When the reaction O-H* + Hf(MeCp)2Me2 → O-Hf(MeCp)Me2* + MeCpH (Hf(MeCp)2Me2 = dimethylbis(methylcyclopentadienyl)hafnium) at a full inhibitor layer of aniline (bound by aniline + OH* → C6H6N* + H2O; 4.2 per nm²) on amorphous HfO2 with 6.7 OH per nm² (1.19 nm² cell, gas at 10 Pa) is calculated with transition-state theory on r2SCAN+rVV10 (remark: not checked against measurements; crowded by its periodic images; from a constrained structure, not a true saddle; one patch of a glass that a learned potential made; the final products' energy is unknown; with estimated vibrations), the log10 of the net rate per site in s⁻¹, ignoring competing reactions (150 °C) is -72.9, the log10 of the net rate per site in s⁻¹, ignoring competing reactions (250 °C) is -59.4 and the log10 of the net rate per site in s⁻¹, ignoring competing reactions (350 °C) is -50.3.
When the reaction O-H* + AsH3 → O-AsH2* + H2 on methyl-terminated amorphous SiO<sub>2</sub> with residual OH (2.8 Si-CH<sub>3</sub> and 1.4 OH per nm²), a model of SiOCH (A = 1.45 nm², P = 10 Pa) is calculated with transition-state theory on optB88-vdW//r2SCAN+rVV10 (remark: r2SCAN+rVV10 missed its lab check on sticking probabilities; one patch of a glass that a learned potential made; the slab may have a lower form), the log10 of the net rate per site in s⁻¹, ignoring competing reactions (150 °C) is -23.4, the log10 of the net rate per site in s⁻¹, ignoring competing reactions (250 °C) is -18.8, the log10 of the net rate per site in s⁻¹, ignoring competing reactions (350 °C) is -15.6 and the log10 of the net rate per site in s⁻¹, ignoring competing reactions (450 °C) is -13.3.
When the reaction [C2F3O2]* + Hf(NMe2)4 → NMe2* + [C2F3O2]Hf(NMe2)3 (Hf(NMe2)4 = tetrakis(dimethylamido)hafnium) at a full inhibitor layer of CF3COOH (bound by CF3COOH + NH2* → C2O2F3* + NH3; 3.4 per nm²) on amorphous Si<sub>3</sub>N<sub>4</sub>, surface groups: 4.3 NH<sub>2</sub>/nm² + 4.3 NH/nm² (A = 1.16 nm², P = 10 Pa) is calculated with transition-state theory on rev-vdW-DF2//r2SCAN+rVV10 (remark: not checked against measurements; an unconfirmed saddle; its edge-sharing tetrahedra may be unusually reactive; one patch of a glass that a learned potential made; the slab has a lower form; with estimated vibrations), the log10 of the net rate per site in s⁻¹, ignoring competing reactions (150 °C) is -32.5, the log10 of the net rate per site in s⁻¹, ignoring competing reactions (250 °C) is -27.4 and the log10 of the net rate per site in s⁻¹, ignoring competing reactions (350 °C) is -24.0.
We ran transition-state theory on r2SCAN+rVV10 on the reaction Hf(MeCp)2Me(OMe) → Hf(MeCp)2(OMe)* + Me* (Hf(MeCp)2Me(OMe) = methoxo(methyl)bis(methylcyclopentadienyl)hafnium) at a full inhibitor layer of ethanol (bound by EtOH → C2H5O* + ½ H2; 6.7 per nm²), less one molecule per cell, on bare W(110) (1.48 nm² cell, gas at 10 Pa) (remark: not checked against measurements; a product has no bond to the surface, and might desorb; an unconfirmed saddle; the reference layer relaxed to a lower form; with estimated vibrations) and found that its log10 of the net rate per site in s⁻¹, ignoring competing reactions (150 °C) is -21.9, its log10 of the net rate per site in s⁻¹, ignoring competing reactions (250 °C) is -18.7 and its log10 of the net rate per site in s⁻¹, ignoring competing reactions (350 °C) is -16.7.